According to PBEsol, rhombohedral Mg2Pd3In [R-3m, no. 166] has an energy of formation of -0.49 eV per atom. At the HSE06 level, Cu2InScO4 [C2/m] shows a theoretical band gap of 2.54 eV. At the PET-OMAD-S (machine-learned potential) level, CaMg2Se3 [Immm] shows a bulk modulus of 59 GPa. According to r2SCAN, tetragonal CdSc2S4 [P-42m, no. 111] (remark: without LO-TO splitting) has a top optical phonon of 346 cm⁻¹. At the PBEsol level, Sr2GeSiN4 [I-4] shows a lowest optical phonon at the zone centre (negative if imaginary) of 130.3 cm⁻¹, a mean electronic relative permittivity of 5.481, a long-wavelength refractive index (mean over directions) of 2.341 and a birefringence (extraordinary less ordinary index) of -0.098. At the r2SCAN level, orthorhombic SnS [Pnma, no. 62] (+2% biaxial strain in the (100) plane) (remark: without LO-TO splitting) shows a top optical phonon of 298 cm⁻¹. According to HSE06, monoclinic Y10PN [P2/m, no. 10] (+1% biaxial strain in the (001) plane) has a density of states within about 0.4 eV of the Fermi level of 0.995 states/eV per atom, an energy relative to the unstrained cell of 2.317 meV/atom and a mean in-plane stress, positive in tension of 1.166 GPa. According to HSE06, GaAlNP [P3m1] (+4.5% uniaxial strain along [0001], other dimensions held) has a theoretical band gap of 0.00 eV. At the HSEsol level, rock-salt ZrN [Fm-3m, no. 225] (+2.4% uniaxial strain along [001]) shows a density of states within about 0.2 eV of the Fermi level of 0.278 states/eV per atom, a mean Fermi velocity of 11.83 10⁵ m/s, an energy relative to the unstrained cell of 11.76 meV/atom and a uniaxial stress, positive in tension of 12.29 GPa. According to r2SCAN, In3Al2P4Sb [R3m] has a volume of 25.2 Å³ per atom. According to r2SCAN, monoclinic TaNbPt2 [C2/m, no. 12] (+1.6% biaxial strain in the (001) plane) has a theoretical band gap of 0.00 eV. According to optB88-vdW, Ba2ScSbO6 [Fm-3m] (+2.25% biaxial strain in the (001) plane, other dimensions held) has an energy relative to the unstrained cell of 13.74 meV/atom and a mean in-plane stress, positive in tension of 6.440 GPa. At the HSEsol+SOC level, tetragonal V5Mo3 [P4/mmm, no. 123] shows a density of states within about 0.2 eV of the Fermi level of 0.832 states/eV per atom. At the PBEsol+DMFT level, rhombohedral LaCo2Al [R-3m, no. 166] shows a theoretical band gap of 0.00 eV. According to HSE06, Ti2TaNb3 [Cmmm] has a lowest optical phonon at the zone centre (negative if imaginary) of 61.32 cm⁻¹. According to PET-OMAD-S (machine-learned potential), orthorhombic SiS2 [Pna21, no. 33] (+1.5% biaxial strain in the (001) plane) has an energy relative to the unstrained cell of 1.879 meV/atom and a mean in-plane stress, positive in tension of 0.908 GPa.